{"compound": "V_O+2H near the interface of a-SiO2 on a-InGaZnO4 (model 2)", "system": "3.2 Å into the amorphous InGaZnO4 from interface 1", "method": "TASK", "remark": "one site in one model; shallow levels aren't counted; the passivant doesn't stay bonded at the defect; the defect moves or rebonds away from this site; its depth differs with its charge", "stable charge state at the VBM of amorphous InGaZnO4 [e]": 4, "charge state of lowest formation energy at the conduction band minimum of amorphous InGaZnO4 [e]": 2}
{"compound": "defect complex of Al_Ga and F near the interface of amorphous Al2O3 on amorphous InGaZnO4", "system": "0.4 Å into the amorphous InGaZnO4 from interface 1", "method": "HSE06", "remark": "one site in one model; shallow levels aren't counted; includes a wider rearrangement of the stack; a charge that is stable in HSE06 wasn't tried in r2SCAN", "stable charge state at the VBM of amorphous InGaZnO4 [e]": 2, "charge state of lowest formation energy at the conduction band minimum of amorphous InGaZnO4 [e]": -1}